ZrSi2 (Cmcm, No. 63), Ru_Si center, energetically preferred site among the inequivalent ones
functional: DFT-r2SCAN
remark: not checked against measurements
defect formation energy of dissolved Ru, chemical potentials fixed by bulk Ru and bulk Si: 0.68 eV

bare Rh(111), band of the up-and-down vibration of H bonded to three Rh (one mode per cell) at the reacting site before the step Cl* + H* → HCl (earlier: HCl dissociates at a bond to H), 1.0 nm² cell
functional: r2SCAN+rVV10
remark: not checked against measurements
absolute IR intensity A per cell (E-field perpendicular to the surface): 0.3 km/mol